ScTiMn4 (F-43m) (-3% biaxial strain in the (111) plane) was studied in PBEsol+SOC, where its net moment equals 0.24 μB/atom.
Hg2BrI (P42cm) (on the lattice of Au2BrI) was studied in r2SCAN+D3(BJ), where its density of states within about 0.2 eV of the Fermi level equals 0.912 states/eV per atom.
Al8Mg (I4/mmm) was studied in PET-OMat-S (machine-learned potential) (remark: without LO-TO splitting), where its top optical phonon equals 281 cm-1.
Pd2Ti (I4/mmm) (uniaxial ε_[001] = -3%, ε⊥ = 0) was studied in DFT (PBEsol) (remark: without LO-TO splitting), where its top optical phonon equals 231 cm-1.